Simulation summary

flake-C10 adsorbed on Ru(10-15), flake-C10: two fused rings of six bare carbon atoms | rev-vdW-DF2 | nearest-neighbour C_ads–Ru_surf distance 2.04 angstrom | longest C-C bond length in the adsorbate 1.51 angstrom